{"compound": "Pbcn Mo2C(010) on R-3c AlF3(01-12)", "method": "r²SCAN+rVV10 with HSE06 band edges", "remark": "this method failed a lab check: a barrier's change between two metals on one substrate", "electron barrier [eV]": 3.36, "hole barrier [eV]": 7.38}
{"compound": "Fm-3m Au(111) on R-3m RbNdSe2(10-14), fit 2", "method": "r²SCAN+rVV10 with HSE06 band edges", "remark": "this method failed a lab check: a barrier's change between two metals on one substrate; 4f levels left out", "electron barrier [eV]": 1.23, "hole barrier [eV]": 1.28}
{"compound": "Tb on GaAs(110)", "method": "r²SCAN with HSE06 band edges", "remark": "this method failed a lab check: a barrier's change between two contacts on one III–V crystal; this method failed a lab check: a barrier's change between two nitrides or other such compounds on Si or Ge; 4f levels left out", "electron barrier [eV]": 0.461, "hole barrier [eV]": 0.764, "lab value": "Tb on GaAs: Schottky barrier for electrons 0.75 eV (film, 1e+16 carriers per cm³, MOCVD-grown GaAs, metal deposited in UHV, I-V)"}
{"compound": "R-3m PtCoO2(0001) on R-3m Ba3As2O8(0001)", "method": "r²SCAN+rVV10 with HSE06 band edges", "remark": "this method failed a lab check: a barrier's change between two metals on one substrate", "electron barrier [eV]": 0.734, "hole barrier [eV]": 5.54}
{"compound": "SnO monolayer in contact with HfSiS", "method": "r²SCAN+rVV10 with HSE06 band edges", "remark": "this method failed a lab check: a barrier's change between two contacts, against spectra", "electron barrier [eV]": 2.49, "hole barrier [eV]": 1.50}
{"compound": "Fm-3m Ir(100) on P-4m2 CdZnTe2(001) [zincblende (100)]", "method": "r²SCAN+rVV10 with HSE06 band edges", "remark": "this method failed a lab check: a barrier's change between two metals on one substrate", "electron barrier [eV]": 0.933, "hole barrier [eV]": 0.596}
{"compound": "GaSe monolayer in contact with Ti(0001)", "method": "r²SCAN+rVV10 with HSE06 band edges", "remark": "the sheet didn't stay whole; this method failed a lab check: a barrier's change between two contacts, against spectra", "electron barrier [eV]": 1.58, "hole barrier [eV]": 1.40}
{"compound": "Fm-3m ZrB12(100) on P-3m1 Ge2Sb2Te5(0001)", "method": "r²SCAN+rVV10 with HSE06 band edges", "remark": "this method failed a lab check: a barrier's change between two metals on one substrate", "electron barrier [eV]": 0.0434, "hole barrier [eV]": 0.289}
{"compound": "Bi(0001) on AlF3(10−10) (rhombohedral trifluoride structure)", "method": "r²SCAN+rVV10 with HSE06 band edges", "electron barrier [eV]": 2.04}
{"compound": "Er/Si(111) Schottky contact", "method": "r²SCAN with HSE06 band edges", "remark": "this method failed a lab check: a barrier's change between two contacts on one III–V crystal; this method failed a lab check: a barrier's change between two nitrides or other such compounds on Si or Ge; 4f levels left out", "electron barrier [eV]": 0.0963, "hole barrier [eV]": 1.02, "lab value": "Er on Si: Schottky barrier for electrons 0.39 eV (n-type; contact is a silicide of the listed metal), Schottky barrier for holes 0.68 eV (p-type Si, not corrected for image force, I-V)"}
{"compound": "Imm2 Cu2GeTe3(010) on P31c Ge3N4(10-10)", "method": "r²SCAN+rVV10 with HSE06 band edges", "remark": "this method failed a lab check: a barrier's change between two metals on one substrate", "electron barrier [eV]": 1.76, "hole barrier [eV]": 2.06}
{"compound": "Fm-3m TaC(100) on F-43m AgI(110)", "method": "r²SCAN+rVV10 with HSE06 band edges", "remark": "this method failed a lab check: a barrier's change between two metals on one substrate", "electron barrier [eV]": 0.592, "hole barrier [eV]": 1.68}
{"compound": "P63/mmc Mg(0001) on Pn-3m SiC2N4(111)", "method": "r²SCAN+rVV10 with HSE06 band edges", "remark": "this method failed a lab check: a barrier's change between two metals on one substrate", "electron barrier [eV]": 2.12, "hole barrier [eV]": 3.45}
{"compound": "monolayer SnSe on Tl(0001)", "method": "r²SCAN+rVV10 with HSE06 band edges", "remark": "this method failed a lab check: a barrier's change between two contacts, against spectra", "electron barrier [eV]": 0.441, "hole barrier [eV]": 1.10}
{"compound": "Ca/CdTe(110) Schottky contact", "method": "r²SCAN with HSE06 band edges", "remark": "this method failed a lab check: a barrier's change between two contacts on one III–V crystal; this method failed a lab check: a barrier's change between two nitrides or other such compounds on Si or Ge", "electron barrier [eV]": 0.176, "hole barrier [eV]": 1.07}
{"compound": "Im-3m Na(100) on I4/mmm Rb2CaH4(001)", "method": "r²SCAN+rVV10 with HSE06 band edges", "remark": "this method failed a lab check: a barrier's change between two metals on one substrate", "electron barrier [eV]": 0.912, "hole barrier [eV]": 3.51}